## clean W(110), reaction HfCp(OMe)3 → C8H13HfO3* + H* (by C-H scission; HfCp(OMe)3 = (cyclopentadienyl)trimethoxohafnium) at a full inhibitor layer of acetylacetone (enol) (bound by Hacac → C5H7O2* + ½ H2; 2.7 per nm²), surface cell area 1.48 nm², p = 10 Pa
transition-state theory on rev-vdW-DF2//r2SCAN+rVV10 results
remark: not checked against measurements; assumes that the H is carried off; with estimated vibrations
log10 of the net rate per site in s⁻¹, ignoring competing reactions (150 °C): -16.2
log10 of the net rate per site in s⁻¹, ignoring competing reactions (250 °C): -14.6
log10 of the net rate per site in s⁻¹, ignoring competing reactions (350 °C): -13.4

## clean Cu(111), reaction HfCp(NMe2)3 → Hf(C5H5)(NMe2)2* + NMe2* (HfCp(NMe2)3 = (cyclopentadienyl)tris(dimethylamido)hafnium) at a full inhibitor layer of CF3COOH (bound by CF3COOH → C2O2F3* + ½ H2; 6.1 per nm²), less one molecule per cell,, surface cell area 1.48 nm², p = 10 Pa
transition-state theory on optB88-vdW//r2SCAN+rVV10 results
remark: not checked against measurements; a surface atom is drawn up, over an unknown barrier; from a constrained structure, not a true saddle; the adsorbed precursor is ionized, so this holds only at about one per cell; the inhibitors move aside, over an unknown barrier; the product can fall back, so it assumes a further step that takes 1 s; with estimated vibrations
log10 of the net rate per site in s⁻¹, ignoring competing reactions (150 °C): -9.5
log10 of the net rate per site in s⁻¹, ignoring competing reactions (250 °C): -10.9
log10 of the net rate per site in s⁻¹, ignoring competing reactions (350 °C): -11.9